DFT results

orthorhombic Pb2ZrSnO6 [Amm2, No. 38], -3% biaxial strain in (100), no Poisson relaxation / PBE0@PBE / calculated band gap 4.6 eV
Pb3Ge13 [P3m1], at 1 GPa / PBE / calculated band gap 0.0 eV
trigonal ordered Ge0.5Si0.5P [P3m1, No. 156], at 2 GPa / HSE06 / calculated band gap 1.2 eV
orthorhombic ordered Mg0.75Zn0.25Te [Cmmm, No. 65] / HSE06@PBE / calculated band gap 0.7 eV
GeBi2Sb2Te7 [P-3m1], -1.5% uniaxial strain along [11-20] / LDA / calculated band gap 0.2 eV
tetragonal ordered Al0.5In0.5 [P4/mmm, No. 123], +4.5% uniaxial deformation along [001], cell otherwise fixed / PBE / calculated band gap 0.0 eV
Ag2O [P-3m1], on the lattice of Ag2F / PBE+D3+SOC / calculated band gap 0.0 eV; vs experiment: unstrained Ag2O (Pn-3m): band gap = 1.4 eV
SiC [R-3m] / PBE / calculated band gap 0.4 eV; vs experiment: SiC (6H, P63mc): band gap = 2.86 eV (298 K, indirect)